First-principles data

* GaAl3O6 (R32, no. 155): DFT-PBEsol energy per atom referenced to the R3 atomic arrangement 6.807 meV/atom